C15b Laves phase CaMgNi4 (100) surface, terminated by half a plane of Ni, with Mg beneath by r2SCAN -> WF 4.07 eV
Bi2IrO6 (Pc), (11-1) surface, ending in O over O and O by r2SCAN -> WF 6.26 eV
hexagonal Co12 P7 Zr2 (11-20) surface (P-6, no. 174), Co-terminated, with Zr2P, Co, CoP and CoP beneath by r2SCAN -> WF 3.75 eV
triclinic Ni7 Pd1 Si8 (-111) surface (P-1, no. 2), Ni2Si2-terminated, with Ni2Si2 and 2 Si beneath by r2SCAN -> WF 4.69 eV